DFT results

Compound & Case & Method & Remark & Result \\
\hline
a-Al$_2$O$_3$/a-InGa$_3$Zn$_2$O$_8$ interface with a nearby oxygen vacancy & distance to interface 1 = 2.4 Å, in a-InGa$_3$Zn$_2$O$_8$, nearest neighbors 2 × Ga, 2 × Zn & HISS & one site in one model; the glass itself may hold the carrier; includes a wider rearrangement of the stack; not converged with the cell's size; a lower structure may be missing; the same calculation in HSE06 missed its lab check & trap energy E$_T$ − E$_V$ for the +2/0 transition, with respect to the a-InGa$_3$Zn$_2$O$_8$ valence band 3.28 eV \\
interstitial H near the interface of amorphous HfO2 on amorphous InGa3Zn2O8 & 0.2 Å into the amorphous InGa3Zn2O8 from interface 1, bonded to 1 O at charge +1, bonded to 1 Hf + 1 Zn at charge -1 & r²SCAN & one site in one model; one charge is only metastable; the same calculation in HSE06 missed its lab check & trap energy E$_T$ − E$_V$ for the +1/0 transition, with respect to the a-InGa$_3$Zn$_2$O$_8$ valence band 4.70 eV; trap energy E$_T$ − E$_V$ for the +1/-1 transition, with respect to the a-InGa$_3$Zn$_2$O$_8$ valence band 3.11 eV \\